Simulation summary

1. Si dangling bond (backed by two O and one Si) with B in place of the Si near the interface of SiO2 on Si(001) (model 2), 0.9 Å from interface 1 on the amorphous SiO<sub>2</sub> side: HISS (remark: one site in one model; the defect moves or rebonds away from this site; not checked against measurements) passivation reaction energy (negative if exothermic) exchanging atoms with α-rhombohedral B and Si (Fermi level at mid-gap of Si) 0.58 eV